crystal	system	functional	remark	result
amorphous HfO2 with 6.7 OH per nm²	reaction Hf(NEtMe)4 → HfC12H32N4(H)* (in which the surface's O-H bond parts, with what it took from the surface in brackets; Hf(NEtMe)4 = tetrakis(ethylmethylamido)hafnium) at a full inhibitor layer of ethanol (bound by EtOH + OH* → C2H5O* + H2O; 5.9 per nm²), less one molecule per cell,, 1.19 nm² cell	ωB97M-V//r2SCAN+rVV10	not checked against measurements; a product has no bond to the surface, and might desorb; one patch of a glass that a learned potential made	ΔE, separated reactants → adsorbed products -0.54 eV
methylated a-SiO2 representing SiOCH, with surface densities of 2.8 nm⁻² for Si-CH3 and 1.4 nm⁻² for OH	reaction C10H23Si* + H2 → C10H24Si + H* at a full inhibitor layer of (dimethylamino)dimethyl(octyl)silane (bound by SiMe2(nOct)(NMe2) + H* → SiC10H23* + C2H7N; 0.7 per nm²), 1.45 nm² supercell	ωB97M-V//r2SCAN+rVV10	r2SCAN+rVV10 missed its lab check on layers' densities and losses; one patch of a glass that a learned potential made; the slab may have a lower form	ΔE, separated reactants → adsorbed products 0.88 eV; ΔE_rxn (separated reactants → separated products) 1.82 eV; energy cost of desorbing the volatile by-product 0.95 eV